Computed values

At the DFT (PBEsol) level, YMn2Ga2C (P4/mmm, tetragonal) (-3% uniaxial strain along [100]) (remark: without LO-TO splitting) shows a top optical phonon of 706 cm⁻¹. At the DFT (PBEsol) level, Sn2Si2CGe3 (Amm2) (at 4 GPa) (remark: without LO-TO splitting) shows a top optical phonon of 531 cm⁻¹. At the DFT (PBEsol) level, TiNbO4 (I-4m2, tetragonal) (-1% uniaxial strain along [001]) (remark: without LO-TO splitting) shows a top optical phonon of 597 cm⁻¹. According to PET-OMAD-S (machine-learned potential), BaCaZnAg (Amm2) (remark: without LO-TO splitting) has a top optical phonon of 149 cm⁻¹. At the r2SCAN meta-GGA level, Rh3Ir (Pm-3m) (-1.5% uniaxial strain along [001]) (remark: without LO-TO splitting) shows a top optical phonon of 234 cm⁻¹. At the r²SCAN+D3(BJ) level, Ba2AsPS6 (R3) (on the lattice of Ca2AsPS6) (remark: without LO-TO splitting) shows a top optical phonon of 638 cm⁻¹. According to PET-OMat-S (machine-learned potential), In4Co4BiSb3 (P-43m, cubic) (-1% uniaxial strain along [110]) (remark: without LO-TO splitting) has a top optical phonon of 188 cm⁻¹. At the r2SCAN meta-GGA level, Ga5P2As3 (I-4m2) (remark: without LO-TO splitting) shows a top optical phonon of 364 cm⁻¹. According to r2SCAN meta-GGA, Au2ZnSiS2Se2 (C2, monoclinic) (remark: without LO-TO splitting) has a top optical phonon of 456 cm⁻¹. According to DFT (PBEsol), ZrPd (P4/nmm, tetragonal) (on the lattice of TaPd) (remark: without LO-TO splitting) has a top optical phonon of 252 cm⁻¹. At the PET-OMAD-S (machine-learned potential) level, MgHgGe2As4 (I-4) (-1.2% uniaxial strain along [001]) (remark: without LO-TO splitting) shows a top optical phonon of 290 cm⁻¹. According to PET-MAD-S 1.6 (machine-learned potential), WAl5 (R32, rhombohedral) (+3.6% uniaxial strain along [1-100], other dimensions held) (remark: without LO-TO splitting) has a top optical phonon of 378 cm⁻¹. At the HSE06 hybrid DFT level, BaAu2SiSe2Te2 (C2, monoclinic) (remark: without LO-TO splitting) shows a top optical phonon of 406 cm⁻¹. At the r2SCAN meta-GGA level, ordered Fe3Al0.5Ga0.5Si2 (I4/mmm, tetragonal) (+1.5% uniaxial strain along [001]) (remark: without LO-TO splitting) shows a top optical phonon of 442 cm⁻¹. According to DFT (PBEsol), ZrNbGe2Sb2 (P4mm, tetragonal) (remark: without LO-TO splitting) has a top optical phonon of 245 cm⁻¹. At the r2SCAN meta-GGA level, CsICl2 (P63/mmc) (remark: without LO-TO splitting) shows a top optical phonon of 276 cm⁻¹.